Calculations on HfZr5VSb2 (Amm2) with GGA-PBEsol yield a heat of formation of -0.4 eV/atom.
With SevenNet-l3i5 (machine-learned potential), we obtain for MgBe3Cd2Se6 (P1, No. 1) a heat of formation of -0.8 eV/atom.
With r²SCAN, we obtain for ordered Pt3Si0.75Ge0.25 (Cm, No. 8) a heat of formation of -0.5 eV/atom.
With r²SCAN+rVV10, we obtain for Cu4Ni2SiGeO10 (Cm) (remark: doubtful: it includes the strain energy of another functional's geometry) a heat of formation of -1.4 eV/atom.
With WC, we obtain for Na3GaI4 (I4/mmm) (remark: doubtful: it includes the strain energy of another functional's geometry) a heat of formation of -1.3 eV/atom.
Calculations on ordered Cd0.2Hg0.4Zn0.4Se (Imm2, No. 44) with HSE yield a heat of formation of -0.6 eV/atom.
Calculations on YAgAl (P-6m2, No. 187) with r²SCAN yield a heat of formation of -0.5 eV/atom.
With BEEF-vdW, we obtain for SrPb4Se4S (Immm, No. 71) a heat of formation of -0.9 eV/atom.
Calculations on Ge2SnF8 (C2/m) with rVV10 yield a heat of formation of -2.4 eV/atom.
Calculations on ordered Sr0.5Ca0.5Y2O4 (F-43m, No. 216) with GGA-PBEsol yield a heat of formation of -3.4 eV/atom.
With optB88-vdW, we obtain for BaAu2Sn (P63/mmc, No. 194) a heat of formation of -0.6 eV/atom.
Calculations on SrCaAg (C2/m) with GGA-PBEsol yield a heat of formation of -0.2 eV/atom.
With vdW-DF-cx, we obtain for CaLa2Ag6 (P6/mmm, No. 191) (remark: doubtful: it includes the strain energy of another functional's geometry) a heat of formation of -0.2 eV/atom.
Calculations on LaGa3 (C2/m) with PBEsol+D3(BJ) (remark: doubtful: it includes the strain energy of another functional's geometry) yield a heat of formation of -0.6 eV/atom.
Calculations on ordered Na0.5Li0.5YF4 (Cmcm, No. 63) with r²SCAN yield a heat of formation of -4.0 eV/atom.
Calculations on Y2ZrP3 (I4/mmm, No. 139) with HSE (remark: doubtful: it includes the strain energy of another functional's geometry) yield a heat of formation of -1.7 eV/atom.